First-principles data

r²SCAN run on Ga3O3N (space group P-6) finished: splitting of the top two valence bands = 0.31 eV
r²SCAN run on Ta3VMn2 (space group #123) finished: bare intraband plasma frequency ħω_p = 4.66 eV, minimum unscreened ħω_p over polarizations = 3.65 eV, energy of the lowest plasmon mode = 22.60 eV, opaque-surface solar absorptance α_sol = 41 %, daylight transmission at 10 nm thickness = 16 %, energy width ΔE of the hyperbolic window = 0.00 eV
r²SCAN run on La12Co6Au (space group #204) finished: electron occupation of the 5d subshell per lanthanum atom = 2.3, mean energy of the filled lanthanum 5d states measured from the Fermi level = -1.50 eV, electron occupation of the 4f subshell per lanthanum atom = 0.2, mean energy of the filled lanthanum 4f states measured from the Fermi level = -1.21 eV, electron occupation of the 3d subshell per cobalt atom = 7.9, mean energy of the filled cobalt 3d states measured from the Fermi level = -1.72 eV
r²SCAN run on Cu6VWSe8 (space group F-43m) finished: formation energy from the elements = -0.44 eV per atom
r²SCAN run on TiIrPd (space group #63) finished: principal component of the electric field gradient at the titanium site = 1.36 ×10²¹ V/m², η_Q(Ti) = 0.63, size of the Ti NMR quadrupolar coupling C_Q = 8.14 MHz, Ti NQR frequency ν_NQR (highest line) = 1.67 MHz, principal component of the electric field gradient at the palladium site = 2.67 ×10²¹ V/m², η_Q(Pd) = 0.65
r²SCAN+rVV10 run on C2H6ClN5 (space group #19) finished: electron effective mass for density of states calculations = 8.3 m_e, effective DOS N_c (T = 300 K) = 6e+20 cm^-3, energy offset of the second conduction band from the first = 0.00 eV, hole effective mass = 10 m_e, density-of-states mass m_d* for holes = 9.8 m_e, 300 K effective density of valence-band states N_V = 7.7e+20 cm^-3
r²SCAN run on Ti2NbNi2Zn2 (space group #166) finished: mean Bader charge on titanium atoms = 1.20 e, mean Bader charge on niobium atoms = 0.38 e, mean Bader charge on nickel atoms = -1.19 e, mean Bader charge on zinc atoms = -0.20 e
r²SCAN run on K2Np(PO4)2 (space group #147) finished: nearest-neighbour bond length d(P–O) = 1.51 Å, nearest-neighbour bond length d(Np–O) = 2.25 Å, nearest-neighbour bond length d(K–O) = 2.62 Å